Simulation summary

crystal	symmetry	case	method	remark	result
α-Al2O3	R-3c	Hg on Al's site, net spin 1 μB at charge -2 and 0 μB at charge -3	DFT-r2SCAN	such values missed their lab check	lattice relaxation energy in charge state -2, starting from the relaxed structure of charge state -3 1.37 eV; dimensionless Huang–Rhys coupling constant S for the defect relaxing in charge state -2 from its charge -3 geometry 29; effective phonon energy at charge -2, -2/-3 configuration coordinate 38 meV; lattice relaxation energy in charge state -3, starting from the relaxed structure of charge state -2 1.20 eV; dimensionless Huang–Rhys coupling constant S for the defect relaxing in charge state -3 from its charge -2 geometry 26; effective phonon energy at charge -3, -2/-3 configuration coordinate 36 meV
gallium nitride	-	(V$_{Ga}$–Cd$_{Ga}$) defect complex, spin magnetic moments of 3 and 2 μB in charge states -1 and -2, respectively	DFT-HSE06	the spin is unsure; the pair isn't bound at some charges; such values missed their lab check	lattice relaxation energy in charge state -1, starting from the relaxed structure of charge state -2 0.49 eV; dimensionless Huang–Rhys coupling constant S for the defect relaxing in charge state -1 from its charge -2 geometry 12; effective phonon energy at charge -1, -1/-2 configuration coordinate 34 meV; lattice relaxation energy in charge state -2, starting from the relaxed structure of charge state -1 0.54 eV; dimensionless Huang–Rhys coupling constant S for the defect relaxing in charge state -2 from its charge -1 geometry 12; effective phonon energy at charge -2, -1/-2 configuration coordinate 37 meV
gallium arsenide	-	(H$_{i}$–O$_{As}$) defect complex, total magnetization (μB): 1 for q = +1, 0 for q = 0, metastable minimum for q = 0	DFT-r2SCAN	one charge is never the lowest (negative U); it has rearranged away from the named sites; such values missed their lab check	lattice relaxation energy in charge state 0, starting from the relaxed structure of charge state +1 0.53 eV
4H-silicon carbide	-	Ru$_{Si}$ defect, at the h site of Si, total magnetic moment 1 μ_B for q = +1 and 0 μ_B for q = 0	DD-r2SCAN	such values missed their lab check	lattice relaxation energy in charge state +1, starting from the relaxed structure of charge state 0 0.24 eV; dimensionless Huang–Rhys coupling constant S for the defect relaxing in charge state +1 from its charge 0 geometry 2.9; effective phonon energy at charge +1, +1/0 configuration coordinate 71 meV; lattice relaxation energy in charge state 0, starting from the relaxed structure of charge state +1 0.24 eV; dimensionless Huang–Rhys coupling constant S for the defect relaxing in charge state 0 from its charge +1 geometry 2.9; effective phonon energy at charge 0, +1/0 configuration coordinate 72 meV
diamond cubic Si	Fd-3m	S on Si's site next to S on Si's site, net spin 1 μB at charge +1 and 0 μB at charge 0	DFT-HSE06	depends on the cell's size; such values missed their lab check	lattice relaxation energy in charge state +1, starting from the relaxed structure of charge state 0 0.01 eV; dimensionless Huang–Rhys coupling constant S for the defect relaxing in charge state +1 from its charge 0 geometry 0.52; effective phonon energy at charge +1, +1/0 configuration coordinate 26 meV; lattice relaxation energy in charge state 0, starting from the relaxed structure of charge state +1 0.01 eV; dimensionless Huang–Rhys coupling constant S for the defect relaxing in charge state 0 from its charge +1 geometry 0.50; effective phonon energy at charge 0, +1/0 configuration coordinate 25 meV
beta-silicon nitride	#176	(H$_{i}$–V$_{N}$) defect complex, 3-coordinate N site, mean N–Si bond length 1.74 Å, spin-only moments 1 μB (charge -1) and 0 μB (charge -2), charge -1 in a higher-lying local minimum	DD-r2SCAN	one charge is never the lowest (negative U); such values missed their lab check	lattice relaxation energy in charge state -1, starting from the relaxed structure of charge state -2 1.06 eV; dimensionless Huang–Rhys coupling constant S for the defect relaxing in charge state -1 from its charge -2 geometry 20; effective phonon energy at charge -1, -1/-2 configuration coordinate 45 meV; lattice relaxation energy in charge state -2, starting from the relaxed structure of charge state -1 1.13 eV; dimensionless Huang–Rhys coupling constant S for the defect relaxing in charge state -2 from its charge -1 geometry 19; effective phonon energy at charge -2, -1/-2 configuration coordinate 53 meV
bixbyite indium oxide	#206	N$_{O}$ defect, spin magnetic moments of 0 and 1 μB in charge states +5 and +4, respectively	DD-r2SCAN	it has rearranged away from the named sites; an unsure charge correction; the same atoms are lower as another defect; such values missed their lab check	lattice relaxation energy in charge state +5, starting from the relaxed structure of charge state +4 1.43 eV; dimensionless Huang–Rhys coupling constant S for the defect relaxing in charge state +5 from its charge +4 geometry 45; effective phonon energy at charge +5, +5/+4 configuration coordinate 29 meV; lattice relaxation energy in charge state +4, starting from the relaxed structure of charge state +5 1.53 eV; dimensionless Huang–Rhys coupling constant S for the defect relaxing in charge state +4 from its charge +5 geometry 48; effective phonon energy at charge +4, +5/+4 configuration coordinate 29 meV
zinc oxide	-	(V$_{Zn}$–N$_{O}$) defect complex, total magnetization (μB): 2 for q = +1, 1 for q = 0, metastable minimum for q = +1	DFT-HSE06	one charge is never the lowest (negative U); such values missed their lab check	lattice relaxation energy in charge state +1, starting from the relaxed structure of charge state 0 1.31 eV; dimensionless Huang–Rhys coupling constant S for the defect relaxing in charge state +1 from its charge 0 geometry 43; effective phonon energy at charge +1, +1/0 configuration coordinate 28 meV; effective phonon energy at charge 0, +1/0 configuration coordinate 33 meV; PL FWHM (0 K, hole capture, initial charge 0) 0.46 eV
m-hafnium oxide	-	(V$_{O}$–W$_{Hf}$) defect complex, on O bonded to 3 Hf at 2.08 Å on average, magnetization 3 μB per cell at charge -1 and 2 μB per cell at charge -2	HISS	the spin is unsure; such values missed their lab check	lattice relaxation energy in charge state -1, starting from the relaxed structure of charge state -2 1.07 eV; dimensionless Huang–Rhys coupling constant S for the defect relaxing in charge state -1 from its charge -2 geometry 36; effective phonon energy at charge -1, -1/-2 configuration coordinate 24 meV; lattice relaxation energy in charge state -2, starting from the relaxed structure of charge state -1 1.11 eV; dimensionless Huang–Rhys coupling constant S for the defect relaxing in charge state -2 from its charge -1 geometry 32; effective phonon energy at charge -2, -1/-2 configuration coordinate 29 meV
HZO	#7	C$_{O}$ defect, 1Hf+2Zr-coordinated O site (mean 2.11 Å), net spin polarization 1 μB in the +1 charge state and 0 μB in the 0 charge state, +1 state taken in its metastable configuration	DD-r2SCAN	one charge is never the lowest (negative U); such values missed their lab check	lattice relaxation energy in charge state +1, starting from the relaxed structure of charge state 0 1.15 eV; dimensionless Huang–Rhys coupling constant S for the defect relaxing in charge state +1 from its charge 0 geometry 29; effective phonon energy at charge +1, +1/0 configuration coordinate 34 meV; lattice relaxation energy in charge state 0, starting from the relaxed structure of charge state +1 1.08 eV; dimensionless Huang–Rhys coupling constant S for the defect relaxing in charge state 0 from its charge +1 geometry 28; effective phonon energy at charge 0, +1/0 configuration coordinate 32 meV
zircon (ZrSiO$_4$)	-	V$_{O}$ defect, spin magnetic moments of 1 and 0 μB in charge states +1 and 0, respectively	DD-r2SCAN	one charge is never the lowest (negative U); such values missed their lab check	lattice relaxation energy in charge state +1, starting from the relaxed structure of charge state 0 1.44 eV; dimensionless Huang–Rhys coupling constant S for the defect relaxing in charge state +1 from its charge 0 geometry 34; effective phonon energy at charge +1, +1/0 configuration coordinate 37 meV; lattice relaxation energy in charge state 0, starting from the relaxed structure of charge state +1 1.41 eV; dimensionless Huang–Rhys coupling constant S for the defect relaxing in charge state 0 from its charge +1 geometry 31; effective phonon energy at charge 0, +1/0 configuration coordinate 39 meV
rutile titanium dioxide	#136	Ir$_{Ti}$ defect, spin magnetic moments of 2 and 3 μB in charge states +3 and +2, respectively	DFT-r2SCAN	the spin is unsure; depends on the cell's size; from an extrapolated curve; such values missed their lab check	lattice relaxation energy in charge state +3, starting from the relaxed structure of charge state +2 0.49 eV; dimensionless Huang–Rhys coupling constant S for the defect relaxing in charge state +3 from its charge +2 geometry 7.5